Simulation summary

According to DFT-r2SCAN, a near-interface In_Al defect in a-Al$_2$O$_3$/In$_2$O$_3$(001) (bixbyite) (1.7 Å into the amorphous Al2O3 from interface 1, at a site bonded to 4 O) (remark: one site in one model; shallow levels aren't counted) has a stable net charge for E$_F$ anywhere between E$_v$ and E$_c$ of bixbyite In$_2$O$_3$ of 0.00 e.